DFT results

Ti2Co3Al2 (space group R3m)
functional: r²SCAN
a-axis lattice constant: 2.771 Å
c lattice constant: 42.59 Å
crystallographic density Dx: 5.743 g/cc
average distance from each atom to its closest neighbor: 2.529 Å

LaCoZn3 (space group Pm-3m), under 15 GPa
functional: GGA-PBEsol
a-axis lattice constant: 4.361 Å
crystallographic density Dx: 7.889 g/cc
average distance from each atom to its closest neighbor: 2.361 Å

ZnAuSb (space group P63mc)
functional: GGA-PBEsol
a-axis lattice constant: 4.312 Å
c lattice constant: 7.946 Å
crystallographic density Dx: 9.971 g/cc
average distance from each atom to its closest neighbor: 2.665 Å

MnPb4 (space group Fmmm), -2% biaxial strain in the (001) plane
functional: r²SCAN
remark: not the ground state
a-axis lattice constant: 6.576 Å
cell length b: 6.593 Å
c lattice constant: 13.33 Å
crystallographic density Dx: 10.16 g/cc
average distance from each atom to its closest neighbor: 2.917 Å
d_min(Pb–first shell): 2.917 Å

SmCo3B2 (space group P6/mmm)
functional: GGA-PBEsol
a-axis lattice constant: 5.048 Å
c lattice constant: 2.892 Å
crystallographic density Dx: 9.075 g/cc
average distance from each atom to its closest neighbor: 2.193 Å
measured: a = 5.101 Å (298 K)

ordered Mg0.2Cd0.4Zn0.4O (space group Cm)
functional: GGA-PBEsol
a-axis lattice constant: 11.09 Å
cell length b: 3.336 Å
c lattice constant: 8.272 Å
crystallographic density Dx: 5.723 g/cc
average distance from each atom to its closest neighbor: 2.010 Å
interaxial angle β in the conventional cell: 119.3 °

Fe3Co3PdNi5 (space group Pmm2), under 4 GPa
functional: GGA-PBEsol
a-axis lattice constant: 3.512 Å
cell length b: 3.548 Å
c lattice constant: 10.48 Å
crystallographic density Dx: 9.463 g/cc
average distance from each atom to its closest neighbor: 2.452 Å
d_min(Co–first shell): 2.434 Å

tetragonal SrHfO3 (space group I4/mcm), -0.75% uniaxial strain along [110]
functional: HSE
a-axis lattice constant: 5.712 Å
c lattice constant: 8.268 Å
crystallographic density Dx: 7.734 g/cc
average distance from each atom to its closest neighbor: 2.172 Å
d_min(Hf–first shell): 2.056 Å
longest Hf bond length in the first coordination shell: 2.070 Å
measured: unstrained SrHfO3 (orthorhombic perovskite, Pnma): density = 7.6 g/cm³

Ti8Ir (space group I4/mmm), under 12 GPa
functional: r²SCAN
a-axis lattice constant: 9.596 Å
c lattice constant: 2.978 Å
crystallographic density Dx: 6.965 g/cc
average distance from each atom to its closest neighbor: 2.669 Å
d_min(Ti–first shell): 2.651 Å
longest Ti bond length in the first coordination shell: 3.247 Å

Sc3In2N5 (space group Immm)
functional: r²SCAN
a-axis lattice constant: 3.231 Å
cell length b: 4.581 Å
c lattice constant: 16.08 Å
crystallographic density Dx: 6.066 g/cc
average distance from each atom to its closest neighbor: 2.253 Å

Ge4SiC3 (space group Pmm2), at 2 GPa
functional: r²SCAN+rVV10
a-axis lattice constant: 3.358 Å
cell length b: 6.563 Å
c lattice constant: 5.937 Å
crystallographic density Dx: 4.500 g/cc
average distance from each atom to its closest neighbor: 1.906 Å
d_min(Si–first shell): 1.921 Å

SrPtNi4 (space group P-6m2)
functional: r²SCAN
a-axis lattice constant: 5.150 Å
c lattice constant: 4.001 Å
crystallographic density Dx: 9.351 g/cc
average distance from each atom to its closest neighbor: 2.552 Å

TaTiPtAl3 (space group P63mc)
functional: r²SCAN
a-axis lattice constant: 5.154 Å
c lattice constant: 8.042 Å
crystallographic density Dx: 9.061 g/cc
average distance from each atom to its closest neighbor: 2.634 Å

Zn4AlGaO7 (space group P63/mmc), -3% equibiaxial strain in (0001)
functional: r²SCAN
a-axis lattice constant: 3.070 Å
c lattice constant: 33.72 Å
crystallographic density Dx: 5.674 g/cc
average distance from each atom to its closest neighbor: 1.919 Å
d_min(Zn–first shell): 1.931 Å
longest Zn bond length in the first coordination shell: 1.976 Å

InSb (space group Cmcm), +2% biaxial strain in the (100) plane
functional: r²SCAN
a-axis lattice constant: 6.027 Å
cell length b: 6.289 Å
c lattice constant: 18.79 Å
crystallographic density Dx: 6.618 g/cc
average distance from each atom to its closest neighbor: 2.971 Å
d_min(In–first shell): 3.014 Å
measured: unstrained InSb (F-43m): density = 5.77 g/cm³ (300 K)

PdAg2Cu3Sn6 (space group P3m1)
functional: r²SCAN
a-axis lattice constant: 4.187 Å
c lattice constant: 16.08 Å
crystallographic density Dx: 8.334 g/cc
average distance from each atom to its closest neighbor: 2.661 Å
d_min(Pd–first shell): 2.628 Å
longest Pd bond length in the first coordination shell: 2.828 Å